Simulation summary

AuGeSiP₃ in Cm | DFT (r2SCAN) | root-mean-square displacement of Au along one axis at 298 K: 0.116 Å | root-mean-square displacement of Ge along one axis at 298 K: 0.084 Å | root-mean-square displacement of Si along one axis at 298 K: 0.083 Å | root-mean-square displacement of P along one axis at 298 K: 0.086 Å
Sr₃Au in P4/mmm | DFT (r2SCAN) | Drude plasma frequency: 2.96 eV | RMS Fermi velocity: 5.10 ×10⁵ m/s | ρ0 × λ: 29.9 ×10⁻¹⁶ Ω m² | minimum plasma frequency: 2.51 eV | maximum plasma frequency: 3.16 eV | ρ0λ along the best axis: 26.0 ×10⁻¹⁶ Ω m²
I-42m Zr3GeO8(001) on P21/m ZrS3(001) | r2SCAN+rVV10 | interfacial dipole energy: 0.32 eV
Sc₅Co₂RhIn₂ in P4/mbm | r2SCAN + SOC | m_orb(Co) for M ∥ c: 0.027 μ_B
Zr8Fe3Cu in C222 | DFT (r2SCAN) | Curie temperature: 296 K | magnetic ordering temperature in the mean-field approximation: 374 K | Curie–Weiss temperature: 365 K | magnon band width: 242 meV | spin-wave stiffness: 705 meV Å² | exchange constant A: 5.2 pJ/m
Y₂P₄O₁₃ in C222₁ | DFT (r2SCAN) | root-mean-square displacement of Y along one axis at 0 K: 0.036 Å | root-mean-square displacement of P along one axis at 0 K: 0.041 Å | root-mean-square displacement of O along one axis at 0 K: 0.062 Å
Ba2LaAuO6 in Fm-3m, holes | HSE06 + SOC | (S²σ/τ)_max at room temperature: 14 ×10¹⁰ W/(m K² s) | (S²σ/τ)_max at T = 600 K: 29 ×10¹⁰ W/(m K² s) | (S²σ/τ)_max at T = 900 K: 37 ×10¹⁰ W/(m K² s)
LaBiO₃ in R3c, hole transport | HSE06 + SOC | thermopower S with 1e+18 carriers/cm³ at room temperature: 730 μV K⁻¹ | thermopower S with 1e+19 carriers/cm³ at room temperature: 532 μV K⁻¹ | thermopower S with 1e+20 carriers/cm³ at room temperature: 337 μV K⁻¹ | thermopower S with 1e+21 carriers/cm³ at room temperature: 166 μV K⁻¹